Computed values

rev-vdW-DF2 gives BI3 on B-precovered Mo(110) (23.2 B/nm²) (A = 1.12 nm²) (remark: an adsorbed state may be short-lived) a sum of net atomic Bader charges over the adsorbate of 0.03 e, a change in work function due to adsorption of -0.80 eV and a highest-frequency harmonic mode of the adsorbate of 673 cm⁻¹.
r2SCAN+rVV10 predicts that AlMe3 adsorbed on amorphous HfO2 with 6.7 F per nm² (molecular adsorption, coverage 0.84 nm⁻²) (remark: one small patch, and a learned potential made the glass; the surface is metastable, as it has a lower form) has an adsorbate charge state from Bader charge analysis (net charge, electron gain negative) of 0.13 e and a vacuum energy level shift on adsorption of 0.05 eV.
rev-vdW-DF2 predicts that CH3CHC on Rh(111) has a sum of net atomic Bader charges over the adsorbate of -0.25 e, a ΔΦ upon adsorption (1 adsorbate per 1.01 nm²) of -0.51 eV and a highest-frequency harmonic mode of the adsorbate of 3009 cm⁻¹.
r2SCAN+rVV10 gives BF3 adsorbed on α-cristobalite SiO2(101) with 2.4 OSiMe3 and 2.4 OH per nm² (coverage 0.61 per nm², intact) (remark: distant slab atoms move, so it may depend on the cell's size; one of several forms of this termination) an adsorbate charge state from Bader charge analysis (net charge, electron gain negative) of -0.08 e and a vacuum energy level shift on adsorption of 0.33 eV.
rev-vdW-DF2 gives Ta(CO)4 adsorbed on N-terminated ε-TaN(10-11) a sum of net atomic Bader charges over the adsorbate of -1.35 e, a ΔΦ upon adsorption (1 adsorbate per 1.12 nm²) of 0.66 eV and a highest-frequency harmonic mode of the adsorbate of 2010 cm⁻¹.
rev-vdW-DF2 gives Ru(PhEt)(chd) adsorbed on Ru(0001) precovered with 7.5 NH per nm² (1.59 nm² cell, PhEt: ethylbenzene, chd: 1,3-cyclohexadiene) a sum of net atomic Bader charges over the adsorbate of -0.05 e, a change in work function due to adsorption of 0.00 eV and a highest-frequency harmonic mode of the adsorbate of 3093 cm⁻¹.
r2SCAN+rVV10 predicts that SiMe3(NH2) adsorbed on hydroxylated α-Al2O3(0001), with 15.3 bridging OH per nm² (molecular adsorption, coverage 0.73 nm⁻²) has an adsorbate charge state from Bader charge analysis (net charge, electron gain negative) of 0.00 e and a vacuum energy level shift on adsorption of 0.02 eV.
rev-vdW-DF2 gives CH3CH(CH3)NC(CH3)(O)NCH(CH3)CH3 on Co(0001) a sum of net atomic Bader charges over the adsorbate of -1.31 e, a ΔΦ upon adsorption (1 adsorbate per 1.33 nm²) of -1.16 eV and a highest-frequency harmonic mode of the adsorbate of 3073 cm⁻¹.
rev-vdW-DF2 gives adsorbed CH3CO on Ir(111) with preadsorbed CO at 7.8 per nm² (A = 1.03 nm²) (remark: the layer rearranges into a higher form than its reference, and a lower one may exist) a sum of net atomic Bader charges over the adsorbate of -0.18 e, a change in work function due to adsorption of -0.37 eV and a highest-frequency harmonic mode of the adsorbate of 3076 cm⁻¹.
r2SCAN+rVV10 gives hexafluoroacetylacetone (enol) adsorbed on hydroxylated monoclinic ZrO2(-111), with 4.5 bridging OH per nm² (molecular adsorption, coverage 0.75 nm⁻²) (remark: at best metastable, as a reacted form is lower in r2SCAN+rVV10; a bond of the surface opens) an adsorbate charge state from Bader charge analysis (net charge, electron gain negative) of -0.28 e and a vacuum energy level shift on adsorption of 0.49 eV.
r2SCAN+rVV10 predicts that N2O adsorbed on Ge(100)-(2×1), with one Cl on each dimer atom (coverage 0.78 per nm², intact) has an adsorbate charge state from Bader charge analysis (net charge, electron gain negative) of -0.04 e and a vacuum energy level shift on adsorption of 0.03 eV.
rev-vdW-DF2 gives CHC(C)NCHC on Ni(111) a sum of net atomic Bader charges over the adsorbate of -1.14 e, a ΔΦ upon adsorption (1 adsorbate per 0.85 nm²) of -0.17 eV and a highest-frequency harmonic mode of the adsorbate of 3000 cm⁻¹.
r2SCAN+rVV10 predicts that Ru(EtCp)2 adsorbed on TiN(111), with a full layer of O in the places of the next N (molecular adsorption, coverage 0.68 nm⁻²) (remark: an idealized termination; a bond of the surface opens) has an adsorbate charge state from Bader charge analysis (net charge, electron gain negative) of 0.32 e and an adsorbate-induced work function change of -2.65 eV.
rev-vdW-DF2 predicts that TiCl2 adsorbed on Si-terminated C54 TiSi2(111) with 13.2 × 10¹⁴ atoms/cm² of predeposited Si (A = 1.36 nm²) (remark: the search may have missed a lower arrangement of the layer) has a sum of net atomic Bader charges over the adsorbate of 0.41 e, a change in work function due to adsorption of 0.28 eV and a highest-frequency harmonic mode of the adsorbate of 439 cm⁻¹.